DFT results

crystal; space group; case; theory; remark; surface energy [J/m2]
NbNi₄ (0 0 1) surface; Imma; 6.1 Å film; LDA; doubtful: it includes the strain energy of another functional's geometry; 2.76